Computed values

## La3BiO4Se3 (Amm2), (101) surface
r2SCAN results
specific surface energy: 0.6 J/m2

## CsCu₅O₃(011̄2) surface (R3̄m)
r2SCAN+U+rVV10 results
remark: perhaps lowered by a distortion
specific surface energy: 0.7 J/m2

## Zn2InTaN4 (I-42m), (001) surface
r2SCAN+rVV10 results
remark: may be polar
specific surface energy: 3.0 J/m2

## Rb₃VSe₄(021) surface (Pnma)
r2SCAN+rVV10 results
specific surface energy: 0.3 J/m2

## La4Te3 (I-43d), (100) surface
r2SCAN+rVV10 results
specific surface energy: 0.9 J/m2

## Ca₃TeSeS(112̄0) surface (P3m1)
r2SCAN+rVV10 results
specific surface energy: 0.9 J/m2

## Sc₂PbC MAX phase(101̄3) surface
r2SCAN results
specific surface energy: 1.4 J/m2

## Cs₂(N₃)Br(101) surface (I4/mmm)
r2SCAN+rVV10 results
specific surface energy: 0.3 J/m2

## Sr16PbBi7PtSc7O48 (P-1), (001) surface
r2SCAN results
remark: may be polar
specific surface energy: 1.1 J/m2

## ScGe₂(111) surface (Cmcm), another cut
r2SCAN results
specific surface energy: 1.1 J/m2

## Cr₃O₅(110) surface (Cmcm)
r2SCAN results
specific surface energy: 1.1 J/m2

## RbThTi₂O₆(210) surface (Pm3̄m)
r2SCAN results
remark: perhaps lowered by a distortion
specific surface energy: 1.0 J/m2

## Ru₄Ta₃O₁₄(001) surface (P4₂/mnm)
r2SCAN results
specific surface energy: 1.8 J/m2

## ordered In₀.₅Al₁.₅O₃(112) surface (Pna2₁)
r2SCAN results
specific surface energy: 1.5 J/m2

## Cu3Ga7Al4(NH3)4Te2Se16 (C2), (100) surface
r2SCAN+rVV10 results
specific surface energy: 0.2 J/m2

## Ba₄CuZn₃Si₁₉(213̄1) surface (R3c)
r2SCAN results
specific surface energy: 0.9 J/m2

## La₄Ir₁₁(101̄0) surface (P3̄m1)
r2SCAN+rVV10 results
specific surface energy: 2.2 J/m2

## CaHf(BO₃)₂(101̄4) surface (R3̄)
r2SCAN results
specific surface energy: 1.0 J/m2

## Cd₂Sb₂O₇(111) surface (Fd3̄m)
r2SCAN results
remark: may be polar
specific surface energy: 1.6 J/m2

## Hf2Ni2InSb (I-42d), (103) surface, no spin
r2SCAN results
specific surface energy: 2.0 J/m2

## TiW₃(011) surface (Immm)
r2SCAN results
specific surface energy: 3.3 J/m2

## Ta₂N(011̄2) surface (P3̄m1)
r2SCAN results
specific surface energy: 2.4 J/m2

## Cr₃Ge₂O₇Cl₃(101̄4) surface (R3m)
r2SCAN+U+rVV10 results
remark: perhaps lowered by a distortion
specific surface energy: 0.7 J/m2

## Ti₆TaRu₇(123̄2) surface (R3̄)
r2SCAN results
specific surface energy: 3.0 J/m2